DFT results

GGA-PBEsol run on Pd4In3Ge (space group R3, no. 146) finished: heat of formation = -0.52 eV atom⁻¹
revTPSS run on RuOs3 (space group P63/mmc, no. 194) finished: magnetic moment per atom = 0.00 μ_B/atom
r²SCAN+U run on Ca4Fe14O25 (space group R32, no. 155), (01-18) facet (remark: may be polar) finished: surface formation energy = 1.28 J/m^2
r²SCAN run on MgAl2Ge2N4 (space group P-3m1, no. 164) finished: atomic volume = 12.5 Å³ per atom
GGA-PBEsol run on WRh (space group Pmma, no. 51) finished: heat of formation = -0.19 eV atom⁻¹
r²SCAN run on Pb2Al2O5 (space group Pbam) finished: density = 6.99 g cm⁻³, E_compound − E_competing phases = 164 meV/atom, energy of cohesion = 5.23 eV atom⁻¹ [lab value: Pb2Al2O5 (cubic): density = 6650 kg/m³]
r²SCAN run on BaLa5ZnS5 (space group P4/nmm, no. 129) finished: atomic volume = 27.4 Å³ per atom
r²SCAN run on La2NiSiO6 (space group R-3, no. 148) finished: density = 6.90 g cm⁻³, E_compound − E_competing phases = 65 meV/atom, energy of cohesion = 6.47 eV atom⁻¹
r²SCAN run on Sc3Cu5 (space group P4/mmm, no. 123), (104) facet finished: surface formation energy = 1.60 J/m^2
r²SCANh run on CaBe2As2 (space group P-3m1, no. 164) finished: calculated energy gap = 1.41 eV
r²SCAN+rVV10 run on RbNaNi2Rh2AlSi3 (space group Pmm2, no. 25) finished: heat of formation = -0.42 eV atom⁻¹
r²SCAN run on Ca6MnN5 (space group P63/mcm, no. 193), (10-12) facet finished: valence band maximum below the vacuum level = 2.13 eV
r²SCAN+rVV10 run on Ga12SbAs2P9 (space group Cm, no. 8) finished: atomic volume = 21.1 Å³ per atom
r²SCANh run on Cu16CdGa15Se16S15I (space group P1, no. 1) finished: atomic volume = 20.6 Å³ per atom
HSE run on LiBe2GaS4 (space group I-4) finished: atomic volume = 16.7 Å³ per atom
r²SCAN run on MoCoGe (space group F-43m, no. 216), (210) facet finished: surface formation energy = 1.94 J/m^2
HSE run on NaTaW3O12 (space group C2) finished: calculated energy gap = 3.16 eV
r²SCAN run on ScZrSi3Cl (space group Cmcm), (010) surface finished: vacuum work function = 3.54 eV
r²SCAN run on SrZn2Si2 (space group I4/mmm) finished: calculated energy gap = 0.00 eV
r²SCAN run on SnGe7 (space group P-43m, no. 215) finished: modulus of elasticity in shear = 48 GPa, elastic modulus = 116 GPa
HSE run on Li2B3C2N (space group Cmcm, no. 63) finished: calculated energy gap = 1.88 eV
r²SCAN+rVV10 run on KSr4Ag2Si2Cl2F (space group R-3m) finished: heat of formation = -1.46 eV atom⁻¹
r²SCAN+rVV10 run on RbRh4Ge3 (space group P4/mmm, no. 123) finished: modulus of elasticity in shear = 36 GPa, elastic modulus = 89 GPa
r²SCAN+rVV10 run on NaTiS4 (space group P21/c, no. 14) finished: magnetic moment per atom = 0.00 μ_B/atom